DFT results

[PBEsol] TaW3Ir2 (Cmmm, #65) (remark: doubtful: it relaxed to a cell whose proportions differ from the given one's by over 8%): Debye temperature (elastic) = 280.5 K
[PBEsol] Y2BiSbO6 (R3): formation energy per atom = -2.43 eV/atom
[r2SCAN] AgCu2Al (Pm, #6), +1.2% uniaxial strain along [010]: longest Cu–X distance (X = first-shell neighbor) = 2.813 Å, ⟨ε_⊥⟩ = -0.531 %
[MS-B86bl] D022 VAl3: computed E_g = 0.00 eV
[rev-vdW-DF2] HfTi3MoS10 (P3m1): density = 4.296 g/cm³, mean NN distance = 2.445 Å, length of lattice vector a = 3.404 Å, c = 28.45 Å, avg. NN distance at the S site (3 neighbors) = 2.446 Å
[SevenNet-l3i5 (machine-learned potential)] Pt4Ni5 (I4/mmm, #139), +1.6% biaxial strain in the (001) plane: volume = 13.3 Å³/atom
[r2SCAN] BaGe2 (P-3m1, #164): density = 5.606 g/cm³, mean NN distance = 2.849 Å, length of lattice vector a = 4.244 Å, c = 5.368 Å, avg. NN distance at the Ge site (3 neighbors) = 2.620 Å [lab value: BaGe2 (orthorhombic BaSi2 type, Pnma): density = 5.14 g/cm³]
[LDA] ZrMnGe (I4/mmm, #139): electronic density of states near the Fermi level (within about 0.2 eV) = 0.806 states/eV per atom, spin polarization near the Fermi level = 39.25 %, maximum spin magnetic moment on a single atom = 1.210 Bohr magnetons
[HSE12s] Rh3Ni3Cu (Cm, #8), on the lattice of Co3Ni3Cu: electronic density of states near the Fermi level (within about 0.2 eV) = 0.648 states/eV per atom
[PBEsol] Y5ScSb6 (C2/m, #12), -1.5% biaxial strain in the (001) plane: volume = 27.6 Å³/atom
[SCAN+rVV10] K2Ba2SbBi (P4mm, #99) (remark: doubtful): harmonic average of the effective mass of holes over crystal directions = 0.971 m_e
[rSCAN] SrY2S3 (Immm, #71): electronic density of states near the Fermi level (within about 0.2 eV) = 0.348 states/eV per atom